Calculated properties

r²SCAN+U run on kieserite-type CoSeO4·H2O, at 300 kelvin finished: phonon thermal conductivity = 3.9 W m⁻¹ K⁻¹, κ_L (isotopically pure) = 3.9 W m⁻¹ K⁻¹, κ_ph with boundary scattering for 100 nm grains = 3.0 W m⁻¹ K⁻¹, lattice component of thermal diffusivity = 1.6 mm²/s, heat-capacity-weighted relative anharmonic linewidth (% of phonon frequency) = 2.4
r2SCAN run on Ga4Pt2Sc3 (C2/m, monoclinic) finished: principal EFG component V_zz at the Pt site = 16.0 ×10²¹ V/m², quadrupole asymmetry parameter for platinum = 0.35
r²SCAN+SOC run on CrGaAl (P42/mmc) finished: magnetocrystalline anisotropy energy = -0.071 meV per magnetic atom
r²SCAN+rVV10 run on Hg2LiNaCl6 (R-3, rhombohedral) finished: principal EFG component V_zz at the Hg site = 51.8 ×10²¹ V/m²
r2SCAN run on NbIrSr2O6 (P2_1/m, monoclinic) finished: principal EFG component V_zz at the Ir site = 6.10 ×10²¹ V/m², quadrupole asymmetry parameter for iridium = 0.50, Ir quadrupolar coupling magnitude = 120 MHz, highest-frequency Ir NQR line = 62.6 MHz
r2SCAN run on KAc2IrO6(O2) (P2/m) finished: DOS at the Fermi level (SOC included) = 0.21 per eV per atom
r²SCAN+SOC run on ZnMnF6 (P-31c) finished: MCA constant = -0.047 MJ/m³, magnetocrystalline anisotropy energy = -0.027 meV per magnetic atom
r²SCAN with HSE06 band edges run on calcium magnesium nitride (P-3m1, trigonal), point defect Ca(Mg), in the growth regime where the defect forms most readily finished: ΔH_f (E_F = E_VBM + E_g/2) = 0.79 eV
r2SCAN run on PuPdPH (P-6m2) finished: principal EFG component V_zz at the P site = -4.49 ×10²¹ V/m², quadrupole asymmetry parameter for phosphorus = 0.04, principal EFG component V_zz at the H site = -0.08 ×10²¹ V/m², quadrupole asymmetry parameter for hydrogen = 0.77, H quadrupolar coupling magnitude = 0.0056 MHz, highest-frequency H NQR line = 0.0053 MHz
r²SCAN with HSE06 band edges run on K3ErSi3O10H2 (Pnma, orthorhombic), point defect V(H), in the growth regime where the defect forms most readily finished: energy of formation for net charge +1 with the electron chemical potential at the VBM = 0.33 eV
r²SCAN+U run on IrPdCoO6 (P-31c, trigonal) finished: Ir quadrupolar coupling magnitude = 144 MHz, highest-frequency Ir NQR line = 72.0 MHz
r²SCAN+SOC run on AgSnSeF (P4/nmm) (remark: The undoped crystal's own electrons and holes change the coefficient by 10 μV/K or more up to 10¹⁸ per cm³ at 900 K, and the second set's often at heavier doping and lower temperature too. Those values hang on the gap, and on giving electrons and holes the same relaxation time. r2SCAN usually makes a gap too narrow. HSE06 gives these bands a gap of 1.60 eV) finished: Seebeck coefficient along a at zero doping and T = 900 K = 4 μV K⁻¹
HSE06+SOC run on KBOC (R3m, rhombohedral), p-type carriers (remark: The holes are so heavy that they may hop rather than move in bands, which the calculation assumes) finished: maximum PF/τ at 300 K = 2.8 ×10¹⁰ W/(m K² s), maximum PF/τ at 600 K = 3.8 ×10¹⁰ W/(m K² s), maximum PF/τ at 900 K = 4.0 ×10¹⁰ W/(m K² s)
r2SCAN run on LaIrGa (Pnma) finished: Ir quadrupolar coupling magnitude = 614 MHz, highest-frequency Ir NQR line = 310 MHz
r2SCAN run on PdIr2Ti3 (P4/mmm, tetragonal) finished: principal EFG component V_zz at the Ir site = 6.79 ×10²¹ V/m², quadrupole asymmetry parameter for iridium = 0.00, Ir quadrupolar coupling magnitude = 134 MHz, highest-frequency Ir NQR line = 67.0 MHz
GW (G0W0@HSE06) run on Ga2Ru (Fddd, orthorhombic) finished: computed E_g (with SOC) = 0.55 eV; vs expt.: optical gap 0.85 eV (300 K, direct)